Compound, Case, Theory, HOMO energy at 0.7 Å [eV], HOMO energy at 0.8 Å [eV], HOMO energy at 0.9 Å [eV], HOMO energy at 1 Å [eV], HOMO energy at 1.1 Å [eV], HOMO energy at 1.2 Å [eV]
isolated neutral Cu–Nb atom pair, putative electronic ground state, scalar-relativistic r²SCAN, -4.30, -4.31, -4.33, -4.32, -4.28, -4.20